Simulation summary

| Formula | Case | Functional | Remark | Areal density of contacts from the film's Zr to the electrode's Zr [per nm²] | Shortest length of contacts from the film's Zr to the electrode's Zr [Å] | Mean length of contacts from the film's Zr to the electrode's Zr [Å] |
|---|---|---|---|---|---|---|
| ZrB2/o-Hf0.5Zr0.5O2/ZrB2 stack in short circuit ((001)-oriented Pca2_1 film, B-terminated (0001) electrodes) | 8 cation planes thick, ordered alloy, AlB2-type ZrB2 strained to fit the film, abrupt single-domain model, polarization counted from cubic fluorite, at the interface that the polarization points toward | r2SCAN+rVV10 | not checked against measurements; the film reconstructed here | 2.5 | 3.79 | 3.96 |